Calculated properties

r2SCAN gives Pb3TiO6 in Cmc21, No. 36 an E_hull of 105 meV atom⁻¹, a crystal binding energy relative to isolated atoms of 4.74 eV per atom, a volumetric mass density of 8.21 g cm⁻³ and an energy of formation including the spin-orbit interaction of -1.631 eV per atom.
r2SCAN predicts that YHf2N3 in P-3m1, No. 164 has a resistivity ρ at 300 K of 15.0 micro-ohm cm.
r2SCAN+rVV10 and r2SCAN gives ScSbSe3 in R3m, No. 160 a 11 component of the elastic stiffness tensor in Voigt notation of 94.0 GPa, a 12 component of the elastic stiffness tensor in Voigt notation of 29.0 GPa, a 13 component of the elastic stiffness tensor in Voigt notation of 16.7 GPa, a 33 component of the elastic stiffness tensor in Voigt notation of 49.1 GPa, a 44 component of the elastic stiffness tensor in Voigt notation of 17.1 GPa and a 14 component of the elastic stiffness tensor in Voigt notation of -6.1 GPa.
r2SCAN with spin–orbit coupling predicts that electrons in AsSe2 in C2/m, No. 12 (remark: The undoped crystal's own electrons and holes change the coefficient by 10 μV/K or more up to 10¹⁹ per cm³ at 900 K, and the second set's often at heavier doping and lower temperature too. Those values hang on the gap, and on giving electrons and holes the same relaxation time. r2SCAN usually makes a gap too narrow. HSE06 gives these bands a gap of 1.08 eV) has a thermoelectric power at 900 K and a carrier density of 1e+18 cm⁻³ of -212 uV/K, a thermoelectric power at 900 K and a carrier density of 1e+19 cm⁻³ of -369 uV/K, a thermoelectric power at 900 K and a carrier density of 1e+20 cm⁻³ of -207 uV/K and a thermoelectric power at 900 K and a carrier density of 1e+21 cm⁻³ of -95 uV/K.
r2SCAN gives La2Hf2O5S2 in I4/mmm, No. 139 (at a temperature of 300 K) a Λ_median of heat-carrying phonons of 65 nm, a median phonon group velocity (heat-carrying modes) of 2.6 km/s and a median τ_ph (heat carriers) of 21 ps.
r2SCAN with spin–orbit coupling gives electrons in Sc3InS6 in R3, No. 146 a thermoelectric power at 600 K and a carrier density of 1e+18 cm⁻³ of -698 uV/K, a thermoelectric power at 600 K and a carrier density of 1e+19 cm⁻³ of -500 uV/K, a thermoelectric power at 600 K and a carrier density of 1e+20 cm⁻³ of -303 uV/K and a thermoelectric power at 600 K and a carrier density of 1e+21 cm⁻³ of -117 uV/K.
r2SCAN predicts that Sr3Al4O9 in P-1, No. 2 has a Fröhlich α (electrons) of 2.64, a binding energy of the electron polaron of 145 meV, an electron polaron effective mass of 0.75 mₑ, a Fröhlich electron-phonon coupling parameter for holes of 11.6 and an average energy of the polar longitudinal-optic modes of 53 meV.
HSE06 with spin–orbit coupling gives holes in ZnIn3AsTe4 in P1 a peak thermoelectric power factor per relaxation time at 300 K of 5.6 ×10¹⁰ W/(m K² s), a peak thermoelectric power factor per relaxation time at 600 K of 16 ×10¹⁰ W/(m K² s) and a peak thermoelectric power factor per relaxation time at 900 K of 29 ×10¹⁰ W/(m K² s).
r2SCAN+U gives Sr3PbNiO6 in R-3c, No. 167 a calculated bandgap of 1.25 eV.
r2SCAN with spin–orbit coupling gives electrons in Ba5Au2O8 in I4/mmm, No. 139 a thermoelectric power at 300 K and a carrier density of 1e+18 cm⁻³ of -437 uV/K, a thermoelectric power at 300 K and a carrier density of 1e+19 cm⁻³ of -245 uV/K, a thermoelectric power at 300 K and a carrier density of 1e+20 cm⁻³ of -89 uV/K and a thermoelectric power at 300 K and a carrier density of 1e+21 cm⁻³ of -20 uV/K.
r2SCAN with spin–orbit coupling gives holes in Mg3CdO4 in Pmn21, No. 31 a thermoelectric power at 300 K and a carrier density of 1e+18 cm⁻³ of 737 uV/K, a thermoelectric power at 300 K and a carrier density of 1e+19 cm⁻³ of 539 uV/K, a thermoelectric power at 300 K and a carrier density of 1e+20 cm⁻³ of 342 uV/K and a thermoelectric power at 300 K and a carrier density of 1e+21 cm⁻³ of 157 uV/K.
r2SCAN with spin–orbit coupling predicts that electrons in alpha-zirconium tungstate has a thermoelectric power at 900 K and a carrier density of 1e+18 cm⁻³ of -778 uV/K, a thermoelectric power at 900 K and a carrier density of 1e+19 cm⁻³ of -579 uV/K, a thermoelectric power at 900 K and a carrier density of 1e+20 cm⁻³ of -380 uV/K and a thermoelectric power at 900 K and a carrier density of 1e+21 cm⁻³ of -176 uV/K.